PBEsol on HSE06 geometries run on HfSiO4 [I41/amd], Al on Si's site next to N on O's site, charge +3, spin 1/2, about C1 symmetry, nucleus: Hf with 8 O at 2.07 to 2.64 Å, 3.44 Å from the atom with the most spin (remark: the isotropic part lacks core polarization) finished: isotropic ¹⁷⁷Hf hyperfine coupling a = 8.65 MHz, axial ¹⁷⁷Hf hyperfine coupling b (A∥ = a + 2b) = 1.76 MHz
harmonic transition-state theory on rev-vdW-DF2 run on the reaction H2* → 2 H* on Ru(10-15) precovered with 3.0 tmm per nm², 1.35 nm² cell, tmm: trimethylenemethane (remark: this method missed its lab check on clean surfaces' barriers; the search may have missed a lower arrangement of the layer; no saddle was found on the path) finished: log10 of the forward rate constant in s⁻¹ (200 °C) = 12.6, log10 of the forward rate constant in s⁻¹ (300 °C) = 12.8, log10 of the forward rate constant in s⁻¹ (400 °C) = 13.0, log10 of the backward rate constant in s⁻¹ (300 °C, per site at unit coverages) = 7.7, log10 of the reaction probability per collision from the gas (300 °C, if the layer doesn't block it) = -0.1
LAK on r2SCAN geometries run on amorphous In-Zn-O with In:Zn = 1:2, O atom (bonded to 1 In and 3 Zn; 3.32 Å from the defect) at interstitial H (charge -1; as a hydroxyl; nearest metals Zn at 2.2 Å, Zn at 2.5 Å, Zn at 2.6 Å, In at 2.8 Å and In at 2.9 Å) (remark: such values missed their lab check; a learned potential made the glass; it may ionize in a larger cell; metals trap two of the electrons, and in HSE06 such forms are almost never as stable as charge +1; the sign means little, as η is near 1) finished: quadrupole coupling C_Q of ¹⁷O = 1.89 MHz
HSE06 run on MgO [Fm-3m], Na on Mg's site next to Ti on Mg's site, charge 0, spin 1/2, about Cs symmetry, nucleus: Ti with 6 O at 1.98 to 2.12 Å, part of the defect and with the most spin (remark: transition-metal guests' couplings missed their lab check; much of the isotropic part may be the PAW potential's error; the orbital term is left out, and may be large) finished: principal ⁴⁷Ti hyperfine value (smallest in size) = 26.1 MHz, principal ⁴⁷Ti hyperfine value (middle in size) = 26.1 MHz, principal ⁴⁷Ti hyperfine value (largest in size) = 78.8 MHz, core-polarization part of the isotropic ⁴⁷Ti hyperfine coupling = 60.0 MHz
r2SCAN run on near-interface Si dangling bond with three Si back-bonds at Al2O3/Si(001), 0.5 Å into the Si from interface 2, the lower (001) face of Si against Al2O3, total charge 0, reaction: among the atoms of Si• + HCl, a step that breaks O-H (remark: one path at one site in one model; a more direct path may be much lower; more than one step, with one saddle converged; the path dips below its end; not checked against measurements) finished: reverse barrier = 0.34 eV
PBEsol on r2SCAN geometries run on TiN [Fm-3m, no. 225], vacancy-mediated migration of bismuth, Ti sublattice, paired with V_Ti, rich limits at the elemental references or the onset of spontaneous vacancy formation, other compounds not considered (remark: the same calculation in r2SCAN missed its lab check; diffusion in real samples may be far faster) finished: activation energy of diffusion with equilibrium vacancies (Ti-rich) = 5.76 eV, activation energy of diffusion with equilibrium vacancies (N-rich) = 3.23 eV
PBEsol ΔSCF on r2SCAN+rVV10 geometries run on GaN(0001) with H2O adsorbed on a quarter of the first-layer Ga atoms and OH on all the others, surface O atom (bonded to H and Ga; accepting an H bond from N, donating an H bond to O; level with the adsorbate-free surface's top heavy atom) beside reacted SiMe3(NMe2) (turned into C5H16NSi (with H from the slab, with no bond to the surface)), coverage = 0.95/nm2 (remark: its lab check passed, but had no case like this; the slab has an unscreened polarization field; the surface is metastable, as it has a lower form; the slab's own field lowers the top's lines by roughly 0.2 eV against the substrate's; other products may be lower) finished: core-level O 1s binding energy (from the vacuum level of the adsorbate-free surface, calibrated to one measured line) = 535.94 eV
HISS + transition-state theory with r2SCAN prefactors run on O vacancy with two H inside, in amorphous GaZnO (cation ratio Ga:Zn = 2:1), averaged across sites (remark: a learned potential made the glass; not checked against measurements) finished: log10 of the lowest-barrier hop's rate per second (charge 0, H moves among the metals, at 100 °C) = 0.7, log10 of the lowest-barrier hop's rate per second (charge 0, H moves among the metals, at 250 °C) = 4.2
r2SCAN-D4//ωB97X-D3(BJ) run on vapor-phase ligand metathesis of IrF6 with In(CH3)3 giving Ir(CH3)F5 and In(CH3)2F (remark: not checked against measurements; strong spin-orbit coupling is left out) finished: reaction enthalpy at 298 K = -109.6 kJ/mol
harmonic transition-state theory on rev-vdW-DF2 run on reaction Ti(CH2)(CH3)Cp2* → Ti(CH3)Cp2* + CH2* on Si-terminated TiSi(210) (axes b < c < a) (remark: this method missed its lab check on barriers) finished: log10 of the forward rate constant in s⁻¹ (200 °C) = 5.4, log10 of the forward rate constant in s⁻¹ (300 °C) = 6.8, log10 of the forward rate constant in s⁻¹ (400 °C) = 7.8, log10 of the backward rate constant in s⁻¹ (300 °C, per site at unit coverages) = 5.2
PBEsol run on zinc blende GaN with Zn on 8.33% of the cation sites and Sn on 8.33% of the cation sites, stress-free, one quasi-random Ga40Zn4Sn4N48 cell (remark: the same calculation in HSE06 missed its lab check) finished: calculated band gap (counting any defect levels) = 0.80 eV
r2SCAN-D4/SMD//B3LYP-D4 with no outer waters run on the aqueous conversion of [VF3(OH)(H2O)2]⁻ (distorted octahedral, triplet) to [VF3(OH)(H2O)]⁻ (trigonal bipyramidal, triplet), balanced by liquid water (remark: not checked against measurements) finished: standard Gibbs energy change at 25 °C = -5.6 kJ/mol
rev-vdW-DF2//r2SCAN+rVV10 run on W(NtBu)2(NMe2)2 adsorbed on bare rutile TiO2(110), coverage 0.65 per nm², reacted: split into WC10H24N3 (on O and Ti) and C2H6N (on Ti), 1 W-N bond opened (remark: not checked against measurements; depends on the slab's thickness; other products may be lower) finished: reactive adsorption energy from the gas (negative if exothermic) = -2.28 eV
r2SCAN run on amorphous In-Zn-O with In:Zn = 1:5, Zn atom (bonded to 4 O; 3.86 Å from the defect) at an O vacancy holding one H (charge +1; as H on metal; the missing O was bonded to 4 Zn; nearest metals Zn at 1.9 Å, Zn at 2.0 Å, Zn at 2.1 Å, Zn at 2.1 Å and Zn at 3.5 Å) (remark: such values missed their lab check; a learned potential made the glass) finished: quadrupole coupling C_Q of ⁶⁷Zn = 14.7 MHz, field-gradient asymmetry η = 0.45
r2SCAN run on low-density non-crystalline InGaZnO4 (mass density 4.75 g/cm³), H atom (neighbours Zn at 1.75 Å (which has 3 O), In at 1.98 Å (4 O), In at 2.02 Å (4 O); nearest O at 2.55 and 2.61 Å) at an O vacancy holding one H (charge 0; as H on metal; the missing O was bonded to 3 In; nearest metals In at 1.8 Å, In at 2.0 Å, In at 2.2 Å, Zn at 3.1 Å and Zn at 3.3 Å) (remark: not checked against measurements; a learned potential made the glass; it may ionize in a larger cell; this form is never the stable one in HSE06) finished: isotropic ¹H hyperfine coupling = 160 MHz, principal ¹H hyperfine value (smallest in size) = 155 MHz, principal ¹H hyperfine value (middle in size) = 156 MHz, principal ¹H hyperfine value (largest in size) = 170 MHz
PBEsol run on uncovered (111) face of copper, band of the antisymmetric N-C stretch of CH3 bonded to N (mixed with the rock of CH3 bonded to N; the higher in wavenumber of 2 such; one mode per cell) at the reacting site after the step SiMe3(NMe2) → SiMe3* + NMe2*, 0.9 nm² supercell (remark: the product may have lower forms) finished: mean length of the stretching bonds = 1.459 Å